Computed values

Within DFT (r2SCAN), tetragonal Ti4GeSi [I422] is found to have a formation energy of -0.67 eV/atom.
monoclinic WTi2S2Se4 [Cm] was studied in HSE06+D3(BJ), where its formation energy equals -1.04 eV/atom.
Ga5NAs4 [Imm2] was studied in DFT (r2SCAN), where its formation energy equals -0.35 eV/atom.
Within hybrid DFT (HSE06), orthorhombic MgLuNO [Pmma] is found to have a formation energy of -2.18 eV/atom.
tetragonal Sc4SbS4 [I4/m] was studied in optB86b-vdW, where its formation energy equals -1.82 eV/atom.
Within hybrid DFT (HSE06), tetragonal RaAuSF [P4/nmm] is found to have a formation energy of -1.92 eV/atom.
Within PBEsol+D3, trigonal GaB5P6 [P31m] is found to have a formation energy of -0.34 eV/atom.
Within DFT (LDA), Li2In2TeSe3 [C2] (remark: doubtful: it includes the strain energy of another functional's geometry) is found to have a formation energy of -0.77 eV/atom.
hexagonal LuTaAs2 [P63/mmc] was studied in hybrid DFT (HSE06), where its formation energy equals -0.99 eV/atom.
Within WC, trigonal TaRuN2 [P321] (remark: doubtful: it includes the strain energy of another functional's geometry) is found to have a formation energy of -0.36 eV/atom.
orthorhombic BaMg2Zn2 [Cmmm] was studied in hybrid DFT (HSE06), where its formation energy equals -0.05 eV/atom.
trigonal Hf2CN4 [P-3m1] was studied in optB88-vdW, where its formation energy equals -1.46 eV/atom.
Within DFT (PBEsol), orthorhombic VFe2Ni9 [Immm] is found to have a formation energy of -0.12 eV/atom.
Within DFT (PBEsol), half-Heusler HfIrBi [F-43m] is found to have a formation energy of -0.59 eV/atom.
Within DFT (r2SCAN), orthorhombic La2Ni8SiGe [Immm] is found to have a formation energy of -0.46 eV/atom.
NaAuBaSe2 [P2/c] was studied in optPBE-vdW, where its formation energy equals -1.28 eV/atom.
tetragonal V2Pt3 [I4/mmm] was studied in DFT (r2SCAN), where its formation energy equals -0.60 eV/atom.
Within DFT (r2SCAN), Sc6OsRu3Au2 [I4mm] is found to have a formation energy of -0.74 eV/atom.
tetragonal Ti8CuAgZn2 [I4/mmm] was studied in PET-OMat-S (machine-learned potential), where its formation energy equals -0.13 eV/atom.
trigonal CsScCdBr6 [P312] was studied in PET-MAD-S 1.6 (machine-learned potential), where its formation energy equals -1.82 eV/atom.
Within SevenNet-l3i5 (machine-learned potential), tetragonal La3Zn2Sn [P4/mmm] is found to have a formation energy of -0.48 eV/atom.
Within TM, trigonal Bi2O2S [P-3m1] is found to have a formation energy of -1.09 eV/atom.
Within PET-OMat-S (machine-learned potential), orthorhombic Eu2SeTe [Pmmn] is found to have a formation energy of -1.87 eV/atom.
monoclinic In2Se2BrI [Cm] was studied in SCAN+rVV10, where its formation energy equals -0.77 eV/atom.